Formula & Symmetry & Case & Theory & Remark & Result \\
\hline
fluorinated monoclinic HfO2(-111), with 18.3 F per nm² & - & reaction Hf* + F* + CF3COOH(g) → Hf(CF3COO)* + HF(g) at a top Hf atom (originally bonded to already come out onto the surface, 6.3 Å from its site, and has 6 F), in a rebuilt form of the surface, 1.31 nm² cell & RPBE//r2SCAN+rVV10 & not checked against measurements; the surface has many rebuilt forms, and lower ones may exist; the surface is metastable, as it has a lower form & energy of reaction for ligand uptake 1.29 eV \\
Ir_4 on monolayer h-BN & - & before reaction with the surface & rev-vdW-DF2 & the same calculation in r2SCAN+rVV10 missed its lab check; the flat form may be barely stable, or a saddle; the flat form isn't level & energy of the heaped or upright form less the flat-lying form -1.09 eV \\
non-crystalline SiO2 with 4.1 surface OH groups per square nanometer & - & reaction O-H* + HfCl4 → O-HfCl3* + HCl at a full inhibitor layer of butyltrihydroxysilane (bound by Si(nBu)(OH)3 + H* → SiC4H11O2* + H2O; 2.8 per nm²), less one molecule per cell,, 1.45 nm² surface unit cell, gas-phase pressure of 10 Pa & transition-state theory on ωB97M-V//r2SCAN+rVV10 & not checked against measurements; one patch of a glass that a learned potential made; the slab has a lower form; the top may be a constrained point on the way into the layer; with estimated vibrations & log10(net TOF / s⁻¹) at 150 °C, without competing reactions 4.1; log10(net TOF / s⁻¹) at 250 °C, without competing reactions 4.1; log10(net TOF / s⁻¹) at 350 °C, without competing reactions 4.1 \\
process TeBr3(g) + e⁻ → TeBr2(g) + Br⁺(g) + 2e⁻ & - & - & CCSD(T)//ωB97X-D3(BJ) & not checked against measurements & thermodynamic threshold energy at 0 K 12.66 eV \\
OH/H-terminated Ge(100)-(2×1) (one of each per dimer, all OH on the same side of the dimer row) & - & N atom (in C9H24HfN3; bonded to 2 C and Hf; one of 3 alike) of the adsorbed product of the step O-H* + Hf(NEtMe)4 → O-Hf(NEtMe)3* + HNEtMe, at a coverage of 0.78/nm² & HSE06 ΔSCF on r2SCAN+rVV10 geometries & not checked against measurements; the product may have lower forms & N 1s BE shift with respect to N attached to 2 C and one Hf in gas-phase tetrakis(ethylmethylamino)hafnium -0.51 eV \\
the gas-phase reaction HF + Si(CH3)(OSiH3)3 → CH4 + SiF(OSiH3)3 & - & second reactant: a molecular model of a methyl; surface modeled: a low-k organosilicate & PBE0-D3(BJ)//ωB97X-D3(BJ) & not checked against measurements & activation enthalpy at 298 K relative to the separated reactants on the singlet surface 133.1 kJ mol⁻¹ \\
clean Mo(110) vs. a-Si3N4, σ(NH2) = 4.3 nm⁻², σ(NH) = 4.3 nm⁻² & - & initial uptake of bis(ethylbenzene)molybdenum after the inhibitor acetic acid (100 Pa; a full layer wherever it stays), under 10 Pa of precursor & transition-state theory on r2SCAN+rVV10 (no better than guessing on published processes) & this method missed its lab check on sticking probabilities; first steps on ideal surfaces, not a film's selectivity; one patch of a glass that a learned potential made; the slab has a lower form; this approach missed its lab check on selectivity; uptake on Si3N4 is rough & log10 of the uptake selectivity for Mo(110) over Si3N4 (ratio of rates) at 150 °C 5.2 \\
H atom loss from gaseous YH2(NH2) to form YH(NH2) & - & - & PBE0-D3(BJ)//ωB97X-D3(BJ) & not checked against measurements & bond dissociation energy D_0 2.91 eV \\
gaseous Nb(NMe2)2 & - & name: bis(dimethylamido)niobium & binary-encounter-Bethe (BEB) theory on Hartree-Fock orbitals with an ωB97M-V threshold & not checked against measurements; Hartree-Fock's electronic state may differ from DFT's & maximum total electron-impact ionization cross section 21.4 Å²; incident electron energy at maximum ionization cross section 72 eV \\
a-InGaZnO4 model prepared by cooling at 270 K/ps & - & O atom (bonded to 2 Ga and 1 Zn; 2.70 Å from the defect) at an O vacancy holding one H (charge +1; as H on metal; the missing O was bonded to 1 In, 1 Ga and 2 Zn; nearest metals Ga at 1.9 Å, In at 2.2 Å, Zn at 2.3 Å, Zn at 2.5 Å and Zn at 3.6 Å) & HSE06 on r2SCAN geometries & such values missed their lab check; a learned potential made the glass; includes a lasting rearrangement of the glass & NQCC C_Q for ¹⁷O 5.04 MHz \\
elementary step TaF5(ads) + H(ads) → TaF4(ads) + HF(ads) on the Si-terminated (10-12) surface of TaSi2 & - & - & harmonic transition-state theory on RPBE//rev-vdW-DF2 & the barrier may be too low, as DFT didn't follow the whole path & common logarithm of the rate constant of the forward reaction in s⁻¹ per site, at 200 °C and unit coverages -3.9; common logarithm of the rate constant of the forward reaction in s⁻¹ per site, at 300 °C and unit coverages -1.0; common logarithm of the rate constant of the forward reaction in s⁻¹ per site, at 400 °C and unit coverages 1.1; 300 °C reverse rate constant per site at unit coverages, log10(k/s⁻¹) 5.6 \\
AlIr & Pm-3m & Cl at a vacancy trap on the Ir sublattice, Cl with 8 Al and 1 Ir neighbors & DFT (r2SCAN) & the real crystal is probably full of vacancies, unlike this ideal one & minimum Cl-Al distance 2.37 angstrom; minimum Cl-Ir distance 2.46 angstrom; Cl offset from the closest perfect-lattice Ir position (a vacancy) 0.67 angstrom \\